Mg2Gd (Fd-3m), (100)-oriented surface, a half layer of Mg termination above Gd; DFT-r2SCAN; tensile surface stress averaged over directions: 0.4 N/m
PSe (P21/c), (10-1)-oriented surface, Se termination above P; r²SCAN+rVV10; tensile surface stress averaged over directions: 0.1 N/m
PbTe3 (P4/nmm), (100) surface, ending in PbTe3 over PbTe3; r²SCAN+rVV10; tensile surface stress averaged over directions: -0.1 N/m
PdBa2S3 (Immm), (101)-oriented surface, Ba termination above S; r²SCAN+rVV10; tensile surface stress averaged over directions: 0.7 N/m
HfCo6Ge6 (P6/mmm), (0001) surface, ending in half a plane of Ge over Ge; DFT-r2SCAN; tensile surface stress averaged over directions: 1.8 N/m
ordered Mg0.5Cd0.5Se (R3m), (11-20)-oriented surface, MgCdSe2 termination above MgCdSe2; r²SCAN+rVV10; tensile surface stress averaged over directions: 0.2 N/m
Zr7Sr2O16 (R-3), (11-23)-oriented surface, 2 O termination above 3 O; DFT-r2SCAN; tensile surface stress averaged over directions: 3.6 N/m
Bi3Ca5O (I4/mcm), (101)-oriented surface, a half layer of Ca termination above Bi; r²SCAN+rVV10; tensile surface stress averaged over directions: 0.7 N/m
PuI4O12 (P42/n), (110)-oriented surface, O termination above I2O2; r²SCAN+rVV10; tensile surface stress averaged over directions: 0.1 N/m
C15 Cr2Hf, (111)-oriented surface, a half layer of Cr termination above Hf; DFT-r2SCAN; tensile surface stress averaged over directions: -0.4 N/m
OsPrPO (P4/nmm), (100)-oriented surface, OsPrPO termination above OsPrPO; DFT-r2SCAN; tensile surface stress averaged over directions: 0.8 N/m
Os2LaB2 (Fddd), (010)-oriented surface, B termination above LaOs2; DFT-r2SCAN; tensile surface stress averaged over directions: 3.5 N/m
TaLa6O12 (R-3), (10-11)-oriented surface, O termination above O and La; DFT-r2SCAN; tensile surface stress averaged over directions: 0.0 N/m
Ni3P (Cmcm), (112)-oriented surface, NiP termination above 2 Ni; DFT-r2SCAN; tensile surface stress averaged over directions: 2.5 N/m
gamma''-Ni3Nb (I4/mmm), (101)-oriented surface, a half layer of Ni termination above Ni and Nb; DFT-r2SCAN; tensile surface stress averaged over directions: 2.1 N/m
Ca3Au3In (Pnma), (100) surface, ending in Au over In; DFT-r2SCAN; tensile surface stress averaged over directions: -0.5 N/m
Pt2CoCr (P4/mmm), (111)-oriented surface, Pt2CoCr termination above Pt2CoCr; DFT-r2SCAN; tensile surface stress averaged over directions: 2.1 N/m
VZnO3 (P-1), (01-2)-oriented surface, 2 O termination above ZnV, 2 O and VO2; DFT-r2SCAN; tensile surface stress averaged over directions: 0.2 N/m
NiPdAs (P-62m), (10-10) surface, ending in Pd over As; DFT-r2SCAN; tensile surface stress averaged over directions: 1.8 N/m
ZrTaO4 (P21/c), (010) surface, ending in O over O and ZrTa; DFT-r2SCAN; tensile surface stress averaged over directions: 0.7 N/m
CrDyB4 (Pbam), (010)-oriented surface, 2 B termination above Dy; DFT-r2SCAN; tensile surface stress averaged over directions: 0.2 N/m
Ni3Sn-type AlLa3, (0001)-oriented surface, AlLa3 termination above AlLa3; DFT-r2SCAN; tensile surface stress averaged over directions: 1.1 N/m
ZnCu2SiTe2Se2 (C2), (100)-oriented surface, a half layer of Cu termination above Te; DFT-r2SCAN; tensile surface stress averaged over directions: 0.0 N/m
CuNdGe2 (Cmcm), (131)-oriented surface, Cu termination above Ge; DFT-r2SCAN; tensile surface stress averaged over directions: 2.1 N/m
CdHg2 (I4/mmm), (101)-oriented surface, Hg termination above Cd; DFT-r2SCAN; tensile surface stress averaged over directions: 0.4 N/m
SrFe2OS2 (Pmmn), (021) surface, ending in S over FeO, S and Fe; DFT-r2SCAN; tensile surface stress averaged over directions: 0.1 N/m
2-MnP4, (10-1)-oriented surface, P termination above P and Mn; DFT-r2SCAN; tensile surface stress averaged over directions: 2.4 N/m
PtNi (C2/m), (100)-oriented surface, Ni termination above Pt; DFT-r2SCAN; tensile surface stress averaged over directions: 2.6 N/m
Au5SrBa5 (C2/m), (101)-oriented surface, Au5SrBa5 termination above Au5SrBa5; DFT-r2SCAN; tensile surface stress averaged over directions: 0.3 N/m
YIrO4 (P21/c), (10-1) surface, ending in half a plane of O over half a plane of O and O; DFT-r2SCAN; tensile surface stress averaged over directions: 0.9 N/m
CoPu3 (Cmcm), (021)-oriented surface, Pu termination above PuCo; DFT-r2SCAN; tensile surface stress averaged over directions: 1.1 N/m
Hg2Sr3 (P4/mbm), (110)-oriented surface, a half layer of Sr termination above Sr; DFT-r2SCAN; tensile surface stress averaged over directions: 0.4 N/m